## melt-quenched amorphous InGaZnO4 (quench rate 3 K/ps), O atom (neighbours Zn at 1.89 Å (which has 5 O), Zn at 1.94 Å (4 O), Zn at 1.99 Å (5 O), Zn at 2.10 Å (5 O)), quenched structure 5, no defects, broadening of 1 eV, energy axis shifted so the ZnO peak matches experiment
r2SCAN with a full core hole results
remark: such values missed their lab check; a learned potential made the glass
onset of the O K-edge absorption (where the cross-section reaches 0.25 Mb): 532.25 eV
centroid of the O K-edge absorption (over 528 to 548 eV): 538.81 eV
peak energy of the O K-edge absorption (1st of 2 peaks): 534.9 eV
peak energy of the O K-edge absorption (2nd of 2 peaks): 541.2 eV

## a-InZnO (In:Zn = 1:1), O atom (neighbours Zn at 1.95 Å (which has 4 O), Zn at 2.00 Å (5 O), In at 2.20 Å (6 O), In at 2.35 Å (6 O)), quenched structure 6, no defects, broadening of 1 eV, energy axis shifted so the ZnO peak matches experiment
r2SCAN with a full core hole results
remark: such values missed their lab check; a learned potential made the glass
onset of the O K-edge absorption (where the cross-section reaches 0.25 Mb): 531.64 eV
centroid of the O K-edge absorption (over 528 to 548 eV): 538.41 eV
peak energy of the O K-edge absorption (1st of 3 peaks): 534.1 eV
peak energy of the O K-edge absorption (2nd of 3 peaks): 540.2 eV
peak energy of the O K-edge absorption (3rd of 3 peaks): 543.3 eV

## a-GaZnO (Ga:Zn = 2:1), O atom (of a hydroxyl; neighbours Ga at 1.88 Å (which has 4 O), Ga at 1.93 Å (5 O); H at 0.973 Å; 0.97 Å from the defect) at interstitial H (charge +1; as a hydroxyl; nearest metals Ga at 2.5 Å, Ga at 2.6 Å, Ga at 2.7 Å, Zn at 2.9 Å and Ga at 2.9 Å), convolved with a 1 eV broadening function, energies calibrated on the observed peak of ZnO
r2SCAN with a full core hole results
remark: such values missed their lab check; a learned potential made the glass; includes a lasting rearrangement of the glass
onset of the O K-edge absorption (where the cross-section reaches 0.25 Mb): 534.69 eV
centroid of the O K-edge absorption (over 528 to 548 eV): 539.82 eV
peak energy of the O K-edge absorption (1st of 2 peaks): 537.7 eV
peak energy of the O K-edge absorption (2nd of 2 peaks): 545.6 eV

## a-InZnO (In:Zn = 1:5), O atom (neighbours Zn at 1.92 Å (which has 4 O), Zn at 2.01 Å (4 O), Zn at 2.07 Å (4 O), Zn at 2.12 Å (5 O)), quenched structure 6, no defects, broadening of 1 eV, energy axis shifted so the ZnO peak matches experiment
LAK with a full core hole on r2SCAN geometries results
remark: such values missed their lab check; a learned potential made the glass
onset of the O K-edge absorption (where the cross-section reaches 0.25 Mb): 531.85 eV
centroid of the O K-edge absorption (over 528 to 548 eV): 538.53 eV
peak energy of the O K-edge absorption (1st of 3 peaks): 534.2 eV
peak energy of the O K-edge absorption (2nd of 3 peaks): 538.0 eV
peak energy of the O K-edge absorption (3rd of 3 peaks): 543.9 eV

## amorphous In-Ga-Zn-O (In:Ga:Zn = 5:1:6), O atom (neighbours Zn at 1.95 Å (which has 4 O), Zn at 2.01 Å (5 O), Zn at 2.04 Å (4 O), Zn at 2.07 Å (4 O)), quenched structure 5, no defects, broadening of 1 eV, energy axis shifted so the ZnO peak matches experiment
r2SCAN with half a core hole results
remark: such values missed their lab check; a learned potential made the glass
onset of the O K-edge absorption (where the cross-section reaches 0.25 Mb): 532.01 eV
centroid of the O K-edge absorption (over 528 to 548 eV): 538.41 eV
peak energy of the O K-edge absorption (1st of 3 peaks): 535.5 eV
peak energy of the O K-edge absorption (2nd of 3 peaks): 536.9 eV
peak energy of the O K-edge absorption (3rd of 3 peaks): 545.9 eV

## amorphous In-Ga-Zn-O (In:Ga:Zn = 2:1:3), O atom (of a hydroxyl; neighbours In at 2.16 Å (which has 6 O), In at 2.22 Å (5 O), Zn at 2.28 Å (5 O); H at 0.964 Å; 0.96 Å from the defect) at interstitial H (charge +1; as a hydroxyl; nearest metals In at 2.7 Å, In at 2.8 Å, Zn at 2.8 Å, Zn at 2.8 Å and Ga at 3.1 Å), convolved with a 1 eV broadening function, energies calibrated on the observed peak of ZnO
r2SCAN with a full core hole results
remark: such values missed their lab check; a learned potential made the glass; includes a lasting rearrangement of the glass
onset of the O K-edge absorption (where the cross-section reaches 0.25 Mb): 533.28 eV
centroid of the O K-edge absorption (over 528 to 548 eV): 539.24 eV
peak energy of the O K-edge absorption (1st of 2 peaks): 534.9 eV
peak energy of the O K-edge absorption (2nd of 2 peaks): 539.8 eV

## a-GaZnO (Ga:Zn = 1:5), O atom (neighbours Ga at 1.84 Å (which has 4 O), Zn at 1.91 Å (3 O), Zn at 1.99 Å (4 O); 3.03 Å from the defect) at an O vacancy (charge +2; the missing O was bonded to 1 Ga and 3 Zn; nearest metals Zn at 2.3 Å, Zn at 2.4 Å, Zn at 2.5 Å, Ga at 3.1 Å and Zn at 3.4 Å), convolved with a 1 eV broadening function, energies calibrated on the observed peak of ZnO
r2SCAN with half a core hole results
remark: such values missed their lab check; a learned potential made the glass; includes a lasting rearrangement of the glass
onset of the O K-edge absorption (where the cross-section reaches 0.25 Mb): 531.96 eV
centroid of the O K-edge absorption (over 528 to 548 eV): 538.79 eV
peak energy of the O K-edge absorption (1st of 2 peaks): 536.9 eV
peak energy of the O K-edge absorption (2nd of 2 peaks): 543.5 eV

## amorphous In-Zn oxide (In:Zn = 5:1), O atom (neighbours Zn at 2.02 Å (which has 4 O), In at 2.09 Å (6 O), In at 2.21 Å (6 O), In at 2.29 Å (6 O)), defect-free, quenched sample 6, 1 eV broadening, energy scale calibrated to ZnO's measured peak
r2SCAN with half a core hole results
remark: such values missed their lab check; a learned potential made the glass
onset of the O K-edge absorption (where the cross-section reaches 0.25 Mb): 531.62 eV
centroid of the O K-edge absorption (over 528 to 548 eV): 538.37 eV
peak energy of the O K-edge absorption (1st of 2 peaks): 534.1 eV
peak energy of the O K-edge absorption (2nd of 2 peaks): 537.9 eV

## a-InGaO (In:Ga = 2:1), O atom (of a hydroxyl; neighbours In at 2.26 Å (which has 6 O), In at 2.32 Å (6 O); H at 0.973 Å; 0.97 Å from the defect) at interstitial H (charge +1; as a hydroxyl; nearest metals In at 2.5 Å, Ga at 2.6 Å, In at 2.6 Å, Ga at 2.8 Å and In at 2.8 Å), convolved with a 1 eV broadening function, energies calibrated on the observed peak of ZnO
r2SCAN with a full core hole results
remark: such values missed their lab check; a learned potential made the glass
onset of the O K-edge absorption (where the cross-section reaches 0.25 Mb): 533.02 eV
centroid of the O K-edge absorption (over 528 to 548 eV): 538.82 eV
peak energy of the O K-edge absorption (1st of 2 peaks): 535.7 eV
peak energy of the O K-edge absorption (2nd of 2 peaks): 539.5 eV

## a-InGaO (In:Ga = 1:2), O atom (neighbours Ga at 2.03 Å (which has 5 O), In at 2.08 Å (5 O), In at 2.11 Å (6 O), Ga at 2.12 Å (6 O)), quenched structure 2, no defects, broadening of 1 eV, energy axis shifted so the ZnO peak matches experiment
r2SCAN with half a core hole results
remark: such values missed their lab check; a learned potential made the glass
onset of the O K-edge absorption (where the cross-section reaches 0.25 Mb): 531.57 eV
centroid of the O K-edge absorption (over 528 to 548 eV): 539.32 eV
peak energy of the O K-edge absorption (1st of 2 peaks): 535.4 eV
peak energy of the O K-edge absorption (2nd of 2 peaks): 541.1 eV

## amorphous In-Ga-Zn oxide (In:Ga:Zn = 1:1:2), mean spectrum of 8 random O atoms, defect-free, quenched sample 6, 1 eV broadening, energy scale calibrated to ZnO's measured peak
r2SCAN with a full core hole results
remark: such values missed their lab check; a learned potential made the glass
onset of the O K-edge absorption (where the cross-section reaches 0.25 Mb): 531.98 eV
centroid of the O K-edge absorption (over 528 to 548 eV): 538.60 eV
peak energy of the O K-edge absorption (the only peak): 534.2 eV

## amorphous In-Ga-Zn-O (In:Ga:Zn = 1:4:1), O atom (neighbours Ga at 1.81 Å (which has 4 O), Zn at 1.92 Å (4 O), Zn at 1.97 Å (4 O); 2.63 Å from the defect) at an O vacancy (charge +2; the missing O was bonded to 2 Ga and 2 Zn; nearest metals Ga at 2.0 Å, Zn at 2.4 Å, Ga at 2.8 Å, Zn at 2.9 Å and Zn at 3.3 Å), convolved with a 1 eV broadening function, energies calibrated on the observed peak of ZnO
r2SCAN with half a core hole results
remark: such values missed their lab check; a learned potential made the glass
onset of the O K-edge absorption (where the cross-section reaches 0.25 Mb): 532.17 eV
centroid of the O K-edge absorption (over 528 to 548 eV): 539.15 eV
peak energy of the O K-edge absorption (1st of 6 peaks): 534.0 eV
peak energy of the O K-edge absorption (2nd of 6 peaks): 535.8 eV
peak energy of the O K-edge absorption (3rd of 6 peaks): 537.4 eV
peak energy of the O K-edge absorption (4th of 6 peaks): 538.6 eV

## a-InGaO (In:Ga = 3:1), O atom (neighbours In at 2.06 Å (which has 5 O), In at 2.09 Å (6 O), In at 2.11 Å (5 O)), quenched structure 6, no defects, broadening of 1 eV, energy axis shifted so the ZnO peak matches experiment
LAK with a full core hole on r2SCAN geometries results
remark: such values missed their lab check; a learned potential made the glass
onset of the O K-edge absorption (where the cross-section reaches 0.25 Mb): 531.49 eV
centroid of the O K-edge absorption (over 528 to 548 eV): 538.16 eV
peak energy of the O K-edge absorption (1st of 2 peaks): 533.4 eV
peak energy of the O K-edge absorption (2nd of 2 peaks): 536.9 eV

## a-InZnO (In:Zn = 2:1), O atom (neighbours Zn at 1.94 Å (which has 4 O), In at 2.09 Å (6 O), In at 2.27 Å (6 O), In at 2.30 Å (6 O)), quenched structure 3, no defects, broadening of 1 eV, energy axis shifted so the ZnO peak matches experiment
LAK with a full core hole on r2SCAN geometries results
remark: such values missed their lab check; a learned potential made the glass
onset of the O K-edge absorption (where the cross-section reaches 0.25 Mb): 531.58 eV
centroid of the O K-edge absorption (over 528 to 548 eV): 538.26 eV
peak energy of the O K-edge absorption (1st of 4 peaks): 533.3 eV
peak energy of the O K-edge absorption (2nd of 4 peaks): 536.0 eV
peak energy of the O K-edge absorption (3rd of 4 peaks): 541.1 eV
peak energy of the O K-edge absorption (4th of 4 peaks): 545.1 eV

## amorphous In-Ga-Zn oxide (In:Ga:Zn = 2:3:1), O atom (neighbours Ga at 1.82 Å (which has 4 O), Zn at 1.94 Å (4 O), In at 2.08 Å (5 O)), defect-free, quenched sample 8, 1 eV broadening, energy scale calibrated to ZnO's measured peak
r2SCAN with a full core hole results
remark: such values missed their lab check; a learned potential made the glass
onset of the O K-edge absorption (where the cross-section reaches 0.25 Mb): 531.83 eV
centroid of the O K-edge absorption (over 528 to 548 eV): 538.81 eV
peak energy of the O K-edge absorption (1st of 5 peaks): 533.7 eV
peak energy of the O K-edge absorption (2nd of 5 peaks): 535.6 eV
peak energy of the O K-edge absorption (3rd of 5 peaks): 538.6 eV
peak energy of the O K-edge absorption (4th of 5 peaks): 543.0 eV

## amorphous Ga-Zn oxide (Ga:Zn = 1:1), O atom (neighbours Ga at 1.84 Å (which has 5 O), Ga at 1.88 Å (4 O), Zn at 1.96 Å (4 O)), defect-free, quenched sample 3, 1 eV broadening, energy scale calibrated to ZnO's measured peak
LAK with a full core hole on r2SCAN geometries results
remark: such values missed their lab check; a learned potential made the glass
onset of the O K-edge absorption (where the cross-section reaches 0.25 Mb): 531.96 eV
centroid of the O K-edge absorption (over 528 to 548 eV): 539.13 eV
peak energy of the O K-edge absorption (1st of 4 peaks): 534.8 eV
peak energy of the O K-edge absorption (2nd of 4 peaks): 538.2 eV
peak energy of the O K-edge absorption (3rd of 4 peaks): 541.7 eV
peak energy of the O K-edge absorption (4th of 4 peaks): 547.1 eV

## a-GaZnO (Ga:Zn = 1:2), O atom (neighbours Ga at 1.82 Å (which has 4 O), Zn at 1.92 Å (4 O), Zn at 1.93 Å (4 O); 2.99 Å from the defect) at an O vacancy (charge 0; the missing O was bonded to 4 Zn; nearest metals Zn at 1.5 Å, Zn at 1.5 Å, Zn at 1.8 Å, Ga at 2.9 Å and Zn at 3.0 Å), convolved with a 1 eV broadening function, energies calibrated on the observed peak of ZnO
LAK with a full core hole on r2SCAN geometries results
remark: such values missed their lab check; a learned potential made the glass
onset of the O K-edge absorption (where the cross-section reaches 0.25 Mb): 532.10 eV
centroid of the O K-edge absorption (over 528 to 548 eV): 538.56 eV
peak energy of the O K-edge absorption (1st of 2 peaks): 537.2 eV
peak energy of the O K-edge absorption (2nd of 2 peaks): 545.0 eV

## amorphous In2O3, O atom (of a hydroxyl; neighbours In at 2.14 Å (which has 5 O), In at 2.28 Å (5 O), In at 2.34 Å (6 O); H at 1.027 Å; 1.03 Å from the defect) at interstitial H (charge +1; as a hydroxyl; nearest metals In at 2.6 Å, In at 2.7 Å, In at 2.7 Å, In at 2.9 Å and In at 2.9 Å), convolved with a 1 eV broadening function, energies calibrated on the observed peak of ZnO
r2SCAN with half a core hole results
remark: such values missed their lab check; a learned potential made the glass
onset of the O K-edge absorption (where the cross-section reaches 0.25 Mb): 532.98 eV
centroid of the O K-edge absorption (over 528 to 548 eV): 539.89 eV
peak energy of the O K-edge absorption (1st of 2 peaks): 534.7 eV
peak energy of the O K-edge absorption (2nd of 2 peaks): 541.5 eV

## amorphous In-Ga-Zn oxide (In:Ga:Zn = 3:2:1), O atom (neighbours Ga at 1.87 Å (which has 5 O), In at 2.11 Å (6 O), In at 2.12 Å (6 O)), defect-free, quenched sample 7, 1 eV broadening, energy scale calibrated to ZnO's measured peak
r2SCAN with half a core hole results
remark: such values missed their lab check; a learned potential made the glass
onset of the O K-edge absorption (where the cross-section reaches 0.25 Mb): 532.02 eV
centroid of the O K-edge absorption (over 528 to 548 eV): 538.77 eV
peak energy of the O K-edge absorption (1st of 2 peaks): 534.4 eV
peak energy of the O K-edge absorption (2nd of 2 peaks): 538.4 eV

## a-GaZnO (Ga:Zn = 5:1), O atom (of a hydroxyl; neighbours Ga at 1.92 Å (which has 4 O), Ga at 1.95 Å (5 O); H at 0.993 Å; 0.99 Å from the defect) at interstitial H (charge +1; as a hydroxyl; nearest metals Ga at 2.3 Å, Ga at 2.4 Å, Ga at 2.7 Å, Ga at 2.9 Å and Ga at 3.0 Å), convolved with a 1 eV broadening function, energies calibrated on the observed peak of ZnO
r2SCAN with half a core hole results
remark: such values missed their lab check; a learned potential made the glass
onset of the O K-edge absorption (where the cross-section reaches 0.25 Mb): 534.28 eV
centroid of the O K-edge absorption (over 528 to 548 eV): 540.40 eV
peak energy of the O K-edge absorption (1st of 3 peaks): 535.9 eV
peak energy of the O K-edge absorption (2nd of 3 peaks): 539.5 eV
peak energy of the O K-edge absorption (3rd of 3 peaks): 542.2 eV

## a-InGaO (In:Ga = 1:5), O atom (neighbours Ga at 1.83 Å (which has 4 O), Ga at 1.84 Å (5 O), Ga at 2.02 Å (5 O)), quenched structure 4, no defects, broadening of 1 eV, energy axis shifted so the ZnO peak matches experiment
r2SCAN with a full core hole results
remark: such values missed their lab check; a learned potential made the glass
onset of the O K-edge absorption (where the cross-section reaches 0.25 Mb): 532.26 eV
centroid of the O K-edge absorption (over 528 to 548 eV): 538.99 eV
peak energy of the O K-edge absorption (1st of 3 peaks): 533.9 eV
peak energy of the O K-edge absorption (2nd of 3 peaks): 539.3 eV
peak energy of the O K-edge absorption (3rd of 3 peaks): 544.8 eV

## amorphous Ga2O3, O atom (neighbours Ga at 1.82 Å (which has 4 O), Ga at 1.87 Å (4 O), Ga at 2.11 Å (6 O)), quenched structure 5, no defects, broadening of 1 eV, energy axis shifted so the ZnO peak matches experiment
LAK with a full core hole on r2SCAN geometries results
remark: such values missed their lab check; a learned potential made the glass
onset of the O K-edge absorption (where the cross-section reaches 0.25 Mb): 532.30 eV
centroid of the O K-edge absorption (over 528 to 548 eV): 538.66 eV
peak energy of the O K-edge absorption (1st of 3 peaks): 534.1 eV
peak energy of the O K-edge absorption (2nd of 3 peaks): 538.9 eV
peak energy of the O K-edge absorption (3rd of 3 peaks): 541.1 eV

## amorphous In-Ga-Zn-O (In:Ga:Zn = 10:1:1), O atom (neighbours In at 2.13 Å (which has 5 O), In at 2.14 Å (5 O), In at 2.29 Å (5 O), In at 2.29 Å (5 O); 2.79 Å from the defect) at an O vacancy (charge +2; the missing O was bonded to 3 In and 1 Zn; nearest metals In at 2.0 Å, Zn at 2.2 Å, In at 2.2 Å, In at 2.9 Å and Zn at 3.1 Å), convolved with a 1 eV broadening function, energies calibrated on the observed peak of ZnO
LAK with a full core hole on r2SCAN geometries results
remark: such values missed their lab check; a learned potential made the glass; includes a lasting rearrangement of the glass
onset of the O K-edge absorption (where the cross-section reaches 0.25 Mb): 531.65 eV
centroid of the O K-edge absorption (over 528 to 548 eV): 538.11 eV
peak energy of the O K-edge absorption (1st of 3 peaks): 533.2 eV
peak energy of the O K-edge absorption (2nd of 3 peaks): 535.9 eV
peak energy of the O K-edge absorption (3rd of 3 peaks): 540.9 eV

## amorphous In-Ga-Zn oxide (In:Ga:Zn = 1:2:1), O atom (of those within 4 Å) whose 1s level changes most at an O vacancy (charge +2)
LAK with a full core hole on r2SCAN geometries results
remark: such values missed their lab check; a learned potential made the glass; some sites aren't minima in HSE06; some sites include a lasting rearrangement of the glass
onset of the O K-edge absorption (where the cross-section reaches 0.25 Mb, with 1 eV broadening, calibrated to ZnO's measured peak, mean over 34 sites): 531.97 eV
onset of the O K-edge absorption (where the cross-section reaches 0.25 Mb, with 1 eV broadening, calibrated to ZnO's measured peak, lowest of 34 sites): 530.28 eV
onset of the O K-edge absorption (where the cross-section reaches 0.25 Mb, with 1 eV broadening, calibrated to ZnO's measured peak, highest of 34 sites): 533.16 eV
scatter (1σ) of the onset of the O K-edge absorption (over 34 sites): 0.53 eV
onset of the O K-edge absorption (where the cross-section reaches 0.25 Mb, with 1 eV broadening, calibrated to ZnO's measured peak, mean over the 6 sites where it's bonded to 2 Ga and 1 Zn): 532.32 eV
onset of the O K-edge absorption (where the cross-section reaches 0.25 Mb, with 1 eV broadening, calibrated to ZnO's measured peak, mean over the 3 sites where it's bonded to 2 Ga and 2 Zn): 532.35 eV